First-principles data

Q: What does GGA-PBEsol give for Ta4Ru2C3N3 in P-62m (-1.5% biaxial strain in the (10-10) plane)?
A: The mean atomic volume is 10.3 Å3/atom.

Task: estimate the PBE+U result for CuCoFeF6 in P321.
Answer: mean atomic volume 12.2 Å3/atom